Task: estimate the r2SCAN+U result for PaNp2O6 (Immm).
Answer: formation energy from the elements -3.84 eV per atom

Task: estimate the r2SCAN result for YPtCuSn2 (I-4m2).
Answer: formation energy from the elements -0.53 eV per atom

Task: estimate the r2SCAN+U+rVV10 result for MnGaIBr4 (P-1, triclinic).
Answer: formation energy from the elements -0.96 eV per atom

Q: What does r2SCAN+rVV10 give for C16H22O14P4Pr2 (P-1, triclinic)?
A: The formation energy from the elements is -1.03 eV per atom.

Task: estimate the r2SCAN result for Mn5Rh (Cmmm, orthorhombic).
Answer: formation energy from the elements -0.20 eV per atom

Task: estimate the r2SCAN result for ScCoRuIn (F-43m, cubic).
Answer: formation energy from the elements -0.26 eV per atom

Q: What does r2SCAN give for La2CuTiO6 (P21/c, monoclinic)?
A: The formation energy from the elements is -3.07 eV per atom.

Task: estimate the r2SCAN+U result for AgCu4F8 (C2/m, monoclinic).
Answer: formation energy from the elements -1.59 eV per atom

Q: What does r2SCAN+rVV10 give for Cs4PbCl6 (R-3c)?
A: The formation energy from the elements is -2.11 eV per atom.

Q: What does r2SCAN give for Li3SrFeN3 (R-3, rhombohedral)?
A: The formation energy from the elements is -0.61 eV per atom.

Q: What does r2SCAN+rVV10 give for Na3La3ZrTe8 (R-3m, rhombohedral)?
A: The formation energy from the elements is -1.49 eV per atom.

Task: estimate the r2SCAN+U result for Tl3CeF6 (P21/c).
Answer: formation energy from the elements -2.85 eV per atom